First-principles data

With MGGAC, we obtain for GeHf4C4Sn [I-4] a calculated band gap of 0.93 eV. With HSE06+D3, we obtain for C4H8CuN2O4 [P21/c, No. 14] (under 2 GPa) a calculated band gap of 3.99 eV. Calculations on Mg2Ni3As [R-3m] with DFT-r2SCAN yield a volume of 13.4 Å³ per atom. With DFT-r2SCAN, we obtain for HgSe3Te3Zn5 [P3m1, No. 156] (under 1 GPa) a lattice constant a of 4.189 Å, a lattice constant c of 20.72 Å, a density of 6.048 g/cm³, a mean distance to the nearest neighbour of 2.518 Å, a shortest distance from Hg to its first shell of neighbours of 2.645 Å and a longest distance from Hg to its first shell of neighbours of 2.778 Å.